r2SCAN gives a (100) slab of BiTi3 [#140] (10.7 Å film) a D(E) averaged from about 0.2 eV below to about 0.2 eV above EF of 1.240 states/eV per atom. PET-MAD-S 1.6 (machine-learned potential) predicts that Sn2Sc6N [#225] has an E_form of -0.91 eV per atom. SCAN+rVV10 gives a (110) slab of KO [#64] (4.8 Å film) an ionization energy of 2.23 eV. r2SCAN gives YZrB4 [P6/mmm] an a-axis length of 3.219 angstrom, a lattice parameter c of 7.449 angstrom, a mass density of 5.549 g/cm3, a mean nearest-neighbour distance of 2.116 angstrom and a closest atom–atom distance of 1.858 angstrom. HSE06 gives a Cu_Pd center in PdVNb6 [#139] (1 in 4) a D(E) averaged from about 0.4 eV below to about 0.4 eV above EF of 0.808 states/eV per atom. MACE-MPA-0 (machine-learned potential) predicts that a neutral O interstitial in In2Al5AsSb6 [Imm2] (28-atom cell, from the pure elements) has an energy of formation of -1.92 eV. LDA gives a (11-20) slab of AlBNP [#156] (9.5 Å film) a conduction band minimum below the vacuum level of 3.63 eV. HSE06 gives Ga3Pd2Ca3Ge [#157] a D(E) averaged from about 0.4 eV below to about 0.4 eV above EF of 0.309 states/eV per atom. r2SCAN gives a (110) slab of CoB [#62] (5.2 Å film) a WF of 5.16 eV. r2SCAN gives a (100) slab of Pt2MnSc [#139] (8.2 Å film) a magnetic moment of 1.14 μB per atom. r2SCAN gives a Sc_Sn center in SnCd2O4 [#55] (1 in 4) an a-axis length of 5.576 angstrom, a lattice parameter b of 9.933 angstrom, a lattice parameter c of 3.197 angstrom, an average distance from the dopant site to its 6 nearest neighbors of 2.126 angstrom and a relative variation of the volume per atom of -0.288 %. AM05 gives a (001) slab of Zn2SiF8 [#12] (8.5 Å film) a calculated bandgap energy of 4.95 eV.